According to PBEsol+D3, orthorhombic ordered Mg0.5Hg0.5Te (Pmn21) (+0.75% uniaxial strain along [010]) has an average electron effective mass of 0.08 m_0. At the r2SCAN-L level, monoclinic BiAcK2Te4 (P2/m) (remark: doubtful) shows an average electron effective mass of 0.28 m_0. At the EV93 level, orthorhombic TaNaO3 (Cmmm) shows an average electron effective mass of 0.53 m_0. At the rev-vdW-DF2 level, monoclinic ordered Bi2S0.5Te2.5 (Cm) (+2.25% shear strain between [010] and [001]) (remark: doubtful: the gap is so narrow that the bands may be inverted) shows an average electron effective mass of 0.14 m_0. At the r²SCAN level, rhombohedral ZnMg3STe3 (R3m) shows an average electron effective mass of 0.22 m_0. At the rev-vdW-DF2 level, orthorhombic SnAsSe (Pnna) shows an average electron effective mass of 0.30 m_0. According to HSE, trigonal Yb2O2S (P-3m1) (at 3 GPa) (remark: doubtful) has an average electron effective mass of 0.49 m_0. At the DFT-LDA level, cubic Li4HF3 (Pm-3m) (+1.5% uniaxial strain along [111], other dimensions held) (remark: doubtful) shows an average electron effective mass of 1.30 m_0. According to GGA-PBEsol, orthorhombic PbBi2O5 (Cmc21) has an average electron effective mass of 0.56 m_0. At the r2SCAN-L level, B2SbAs (Cm) (+2% uniaxial strain along [100]) shows an average electron effective mass of 0.30 m_0. According to GGA-PBEsol, rhombohedral WTl3O3F3 (R3) has an average electron effective mass of 0.76 m_0. According to r²SCAN, Gd2CN2O2 (P-3m1) (+0.75% biaxial strain in the (0001) plane) (remark: doubtful) has an average electron effective mass of 3.48 m_0. At the r2SCAN+rVV10 level, triclinic PdS6Br2 (P-1) (remark: doubtful) shows an average electron effective mass of 1.23 m_0. According to HSE, InTaO4 (Cmcm) (-2.4% biaxial strain in the (001) plane) has an average electron effective mass of 0.55 m_0. At the mBEEF level, rhombohedral WMoLu2N6 (R3) shows an average electron effective mass of 0.61 m_0. At the optB88-vdW level, rhombohedral C5As4 (R3c) shows an average electron effective mass of 2.23 m_0. At the mBJ level, rhombohedral TlLaS2 (R-3m) (on the lattice of LaTlSe2) (remark: doubtful) shows an average electron effective mass of 5.05 m_0. At the SCAN level, BeCd3TeS3 (Amm2) shows an average electron effective mass of 0.17 m_0. At the TASK level, alpha-B (R-3m) (+1.6% uniaxial strain along [11-20]) shows an average electron effective mass of 0.53 m_0. As measured, unstrained B (β-rhombohedral, R-3m) has an electron mass of 4.5 m_e. At the r2SCAN+rVV10+SOC level, triclinic C16H11IO (P1) (remark: doubtful) shows an average electron effective mass of 4.61 m_0. According to N12, RuIn3 (P42/mnm) (remark: doubtful: the gap is so narrow that the bands may be inverted) has an average electron effective mass of 0.73 m_0. At the r²SCAN level, orthorhombic AlGa4InP6 (Pmm2) (+2% uniaxial strain along [001]) shows an average electron effective mass of 0.36 m_0. According to GGA-PBEsol, monoclinic AlCd2AgSe4 (Cm) (remark: doubtful: the gap is so narrow that the bands may be inverted) has an average electron effective mass of 0.07 m_0. At the r2SCAN+rVV10 level, orthorhombic PbCsBr3 (-0.5% biaxial strain in the (010) plane) shows an average electron effective mass of 0.70 m_0.